## Fe4CuSr10O20 (I4/m)
HSE06 results
calculated bandgap energy: 0.00 eV

## Zr13Sc3 (Amm2)
r²SCAN results
unscreened plasma frequency: 2.70 eV
square root of the mean-square Fermi velocity: 3.02 ×10⁵ m/s
resistivity–mean free path product (ρλ): 22.7 ×10⁻¹⁶ Ω m²
minimum plasma energy ħω_p: 2.42 eV
largest principal plasma frequency: 2.98 eV
resistivity scaling figure of merit ρλ for the best axis: 19.3 ×10⁻¹⁶ Ω m²

## HfTa2Cr8Al (P3m1)
r²SCAN results
remark: metallic, and in good metals electrons carry most of the heat
Pugh's ratio B/G: 2.69
longitudinal sound velocity: 5.84 km s⁻¹
shear-wave speed cs: 2.91 km s⁻¹
average sound velocity: 3.27 km s⁻¹
Debye temp.: 407 K
amorphous limit of the lattice thermal conductivity: 1.1 W m-1 K-1

## SrLiSbS3 (P2_1/c)
r²SCAN results
occupation n_5s per Sb atom: 1.8
antimony 5s band centre (filled states only, valence band top at zero): -8.30 eV
occupation n_5p per Sb atom: 2.5
occupation n_3p per S atom: 5.0
sulfur 3p band centre (filled states only, valence band top at zero): -2.05 eV

## Ba2BN2H (Pnma)
r²SCAN results
formation enthalpy: -1.08 eV per atom

## ordered Ba2.5Sr2.5In (C2/m)
r²SCAN results
net magnetization: 0.011 T
electron spin polarisation at εF: 20 %

## RhTaB (Cmcm)
r²SCAN results
volume-specific absorption cross-section σ_abs/V of a small sphere in H₂O (400–700 nm): 12 μm²/μm³
volume-specific absorption cross-section σ_abs/V of a small sphere in H₂O (700–1350 nm): 3.6 μm²/μm³

## Y6GeAs2Te3 (C2/m)
r2SCAN+rVV10 results
ρλ product along the least favorable axis: 33.8 ×10⁻¹⁶ Ω m²

## CeB2C (R-3m)
r²SCAN results
volume-specific absorption cross-section σ_abs/V of a small sphere in H₂O (400–700 nm): 17 μm²/μm³
volume-specific absorption cross-section σ_abs/V of a small sphere in H₂O (700–1350 nm): 5.6 μm²/μm³

## Sc2YCs3Se6 (C2/m)
r2SCAN+rVV10 results
⟨V_Bader⟩(Cs): 35.3 Å³
⟨V_Bader⟩(Y): 15.2 Å³
⟨V_Bader⟩(Sc): 11.1 Å³
⟨V_Bader⟩(Se): 35.7 Å³

## D019 Co3W
r²SCAN results
d ln μ/d ln V of the magnetic moment μ: 2.78
bulk modulus: 250 GPa

## Au3Cs6ICl2 (C2/m)
r2SCAN+rVV10 results
EFG tensor eigenvalue Vzz for I: 1.63 ×10²¹ V/m²
asymmetry parameter η of the I EFG tensor: 0.75
I NQCC (absolute value): 27.2 MHz
highest-frequency I NQR line: 7.50 MHz
EFG tensor eigenvalue Vzz for Cl: -0.27 ×10²¹ V/m²
asymmetry parameter η of the Cl EFG tensor: 0.49

## ordered SrTe0.25Se0.75 (P2/c)
r2SCAN+rVV10 results
⟨V_Bader⟩(Sr): 19.8 Å³
⟨V_Bader⟩(Te): 49.8 Å³
⟨V_Bader⟩(Se): 42.4 Å³

## PdRhTe6 (R-3)
r2SCAN+rVV10 results
average volume per atom: 25.1 Å³/atom

## InRh2CoB (P4/mmm)
r²SCAN results
Co-3d N(EF) per eV per Co atom: 0.80
Rh-4d N(EF) per eV per Rh atom: 0.45
In-5s N(EF) per eV per In atom: 0.020
In-5p N(EF) per eV per In atom: 0.086
B-2p N(EF) per eV per B atom: 0.048

## Ba3K2Br8 (Cmmm)
r2SCAN + SOC results
valence-band spin splitting Δv: 0.00 meV
α (VB spin splitting): 0.00 eV Å
spin splitting of the conduction band: 0.00 meV
linear spin-splitting coefficient of the conduction band: 0.00 eV Å